According to r2SCAN, InPd15Sc4 (space group P4/mmm, no. 123) has an average Bader charge of Sc of 1.66 e, an average Bader charge of Pd of -0.50 e and an average Bader charge of In of 0.83 e.
According to r2SCAN, InVNb2 (space group P4/mmm, no. 123) has a number of electrons in occupied 5p states per In atom of 2.3 and a centroid of the occupied In 5p PDOS (EF = 0) of -2.94 eV.
At the r2SCAN+rVV10 level, SrNaAs (space group Pnma, no. 62) shows an electron effective mass along c of 0.17 mₑ, an electron m* (∥ b) of 0.19 mₑ and an effective electron mass in the a direction of 0.20 mₑ.
At the r2SCAN+U level, Ag2Co3P4O14 (space group P-1, no. 2) shows a total magnetic moment per atom of 0.0 μB/atom.
According to r2SCAN, Ag3Ca6Ge5 (space group Cm, no. 8) has a V/N of 24 Å^3/atom.
At the r2SCAN level, AlAg2Sr (space group Pnma, no. 62) shows a maximum ρλ over the transport axes of 61.7 ×10⁻¹⁶ Ω m².
According to r2SCAN, La3Ir7Ge2 (space group R-3m) has a color coordinate L* of 83, a CIE a* of 0.00, a b* of 7 and a CIELAB chroma C* of 7.
At the r2SCAN level, Ti4CuN3 (space group P63/mmc, no. 194) shows a mean atoms-in-molecules (AIM) basin volume for Cu of 19.2 Å³, a mean atoms-in-molecules (AIM) basin volume for Ti of 8.7 Å³ and a mean atoms-in-molecules (AIM) basin volume for N of 11.1 Å³.